Simulation summary

With r²SCAN, we obtain for Nb7Bi (Pm-3) a volume of 19 A^3/atom.
Calculations on SrYMgCoO6 (Pc) with r²SCAN yield a volume of 11 A^3/atom.
Calculations on LuWC2 (R-3m) with r²SCAN yield a volume of 12 A^3/atom.
With r²SCAN, we obtain for Li3Mn3Ge2 (P-4m2) a volume of 14 A^3/atom.
Calculations on CuNi4O5 (C2/m) with r2SCAN+U yield a volume of 9 A^3/atom.
With r²SCAN, we obtain for Na4ZnO3 (Cc) a volume of 15 A^3/atom.
With r2SCAN+rVV10, we obtain for Ag3Cd5Ga9Te20 (R3) a volume of 31 A^3/atom.
With r²SCAN, we obtain for SrAlSn (P63/mmc) a volume of 29 A^3/atom.
With HSE06+D3, we obtain for Ag2CdSnTe4 (I-42m) a volume of 32 A^3/atom.
With r²SCAN, we obtain for ordered MgCuSn0.75Ge0.25 (P-43m) a volume of 19 A^3/atom.
With r2SCANh, we obtain for BeTaNF4 (P4/nmm) a volume of 12 A^3/atom.
Calculations on BaNbO2N (P4mm) with HSE06 yield a volume of 15 A^3/atom.
Calculations on TaW4TcS12 (Pmmn) with HSE06+D3 yield a volume of 17 A^3/atom.
With r²SCAN, we obtain for Be2SiS4 (I-4) a volume of 17 A^3/atom.
Calculations on TlHf3S6 (P-3m1) with r2SCAN+rVV10 yield a volume of 23 A^3/atom.
With r²SCAN, we obtain for ThMgAsN (P4/nmm) a volume of 20 A^3/atom.
Calculations on ZnSi2As2Se2 (P-42m) with r2SCAN+rVV10 yield a volume of 22 A^3/atom.
With r²SCAN, we obtain for Ba3Pd2 (P-3m1) a volume of 41 A^3/atom.
Calculations on Nb4CoSi (P4/mcc) with r²SCAN yield a volume of 16 A^3/atom.
Calculations on Ga2TiO5 (Cmcm) with HSE06 yield a volume of 11 A^3/atom.
Calculations on La8BiP6S (Fm-3m) with r²SCAN yield a volume of 29 A^3/atom.
Calculations on Zr2Ti2Nb5Pb (P4/mmm) with r²SCAN yield a volume of 19 A^3/atom.
With r2SCAN+rVV10, we obtain for ordered In0.25Ga0.75S (Cmce) a volume of 23 A^3/atom.
With r2SCAN+rVV10, we obtain for Cs2AgTaTe4 (Fddd) a volume of 40 A^3/atom.